DFT results

[BLYP] Ru6GeSi5 (Pmmm), neutral silicon vacancy (site 1 of 3), 24-atom simulation cell, with respect to the elemental phases (remark: doubtful: it includes the strain energy of another functional's geometry): defect formation energy = -0.03 eV
[GGA-PBEsol] SrTaF7 (P2_1/m), (010) face, thickness t = 14.4 Å: surface energy = 0.22 J/m²
[r²SCAN] BaIrP (Cmce), (001) face, thickness t = 7.7 Å: ionization potential = 3.87 eV
[PBEsol+SOC] LiBa4Ta3O12 (Im-3m), neutral lithium antisite on the tantalum site, 40 atoms per supercell: net spin moment of the cell = 3.956 μB, largest spin moment on one atom = 0.652 μB, largest orbital moment on one atom, in size = 0.018 μB
[HSE] CaV2O5 (Pmmn), Fe substituting for Ca, 1 in 4 (remark: not the ground state): calculated widest gap near the Fermi level = 2.787 eV, calculated gap between filled and empty levels = 2.787 eV, net spin moment of the cell = 12 μB, largest spin moment on one atom = 3.700 μB
[PBEsol+DMFT] Ni3N (P6322), S substituting for N, 25% S: largest lasting moment of a d shell in the paramagnet = 0.088 μB, largest instantaneous moment of a d shell = 1.074 μB
[r²SCAN] ordered Si0.5Ge0.5C2N4 (P-43m) (remark: doubtful): mean electron mass = 1.13 electron masses
[HSE] ScZrS (P4/nmm), (100) surface, 7.2 Å film: work function = 3.22 eV